Computed values

Task: estimate the r²SCAN result for Bi3O5 (No. 12).
Answer: Re(ε) at 633 nm 5.4 and ε_2 at 633 nm 0.80

Q: What does r2SCAN+rVV10 give for Cs3GeCl7 (P4/mbm)?
A: The volume is 31.3 Å^3/atom.

Task: estimate the r²SCAN result for CsNaOs2O8 (No. 164).
Answer: hole effective mass m_h* in the (001) plane 19 m0

Q: What does r²SCAN give for SrAuSn (No. 62)?
A: The electron occupation of the 5d subshell per gold atom is 9.7, the centroid of the occupied Au 5d PDOS (E_F = 0) is -4.70 eV, the electron occupation of the 5s subshell per tin atom is 1.6, the centroid of the occupied Sn 5s PDOS (E_F = 0) is -7.44 eV, the electron occupation of the 5p subshell per tin atom is 3.5 and the centroid of the occupied Sn 5p PDOS (E_F = 0) is -2.42 eV.